First-principles data

Task: estimate the r2SCAN+rVV10 result for Sb2S3 [C2/m, no. 12].
Answer: mean Bader charge on antimony atoms 1.23 e and mean Bader charge on sulfur atoms -0.82 e

Q: What does r2SCAN give for Lu2Ge2O7 [P-1, no. 2]?
A: The mean Bader atomic volume of lutetium is 11.9 Å³, the mean Bader atomic volume of germanium is 7.6 Å³ and the mean Bader atomic volume of oxygen is 13.6 Å³.

Q: What does r2SCAN give for ScMn4Al8 [I4/mmm, no. 139]?
A: The plasma frequency is 2.66 eV, the r.m.s. Fermi speed is 3.77 ×10⁵ m/s, the ρ0λ product is 27.6 ×10⁻¹⁶ Ω m², the minimum plasma frequency is 2.29 eV, the largest intraband plasma frequency is 3.27 eV and the best-axis ρλ is 17.9 ×10⁻¹⁶ Ω m².

Task: estimate the r2SCAN result for Na3Cd2TcO6 [C2/m, no. 12].
Answer: enthalpy of formation -1.58 eV per atom

Task: estimate the r2SCAN result for CsCaAlF6 [Imma, no. 74].
Answer: enthalpy of formation -3.85 eV per atom

Task: estimate the r2SCAN result for TiPdB [Cmcm, no. 63].
Answer: volume-normalized absorption cross section of a small nanosphere in water (400–700 nm) 13 μm²/μm³ and volume-normalized absorption cross section of a small nanosphere in water (700–1350 nm) 4.8 μm²/μm³

Q: What does HSE06 give for Tl2CeNpO6 [Fm-3m, no. 225]?
A: The calculated minimum direct energy gap is 2.53 eV.

Q: What does r2SCAN+rVV10 give for BaMnSb2 [I4/mmm, no. 139]?
A: The bandgap calculated with spin–orbit coupling (SOC) is 0.00 eV.